HSEsol predicts that TiNbMoCu (space group F-43m) (+1% biaxial strain in the (001) plane) has a theoretical band gap of 0.00 eV.